Simulation summary

[PBEsol ΔSCF on r²SCAN+rVV10 geometries] hydroxylated (0001) surface of wurtzite ZnO with 5.6 bridging OH groups per nm², surface Zn atom (bonded to 3 O, and to O of the adsorbate; 1.3 Å below the adsorbate-free surface's top heavy atom) beside intact adsorbed H2O, coverage 0.92 per nm² (remark: the slab has an unscreened polarization field; the slab's own field lowers the top's lines by roughly 0.2 eV against the substrate's; its calibration, in a metal, may not carry over; a bond of the surface opens): EB(Zn 2p3/2) (adsorbate-free surface E_vac = 0, calibrated to one experimental line) = 1024.40 eV